Simulation summary

Compound	Space group	System	Method	K_0 [GPa]
LaCdSrBaTe4	Imma	ordered, space group Imma, 100% unlike pairs	DFT-PBEsol	41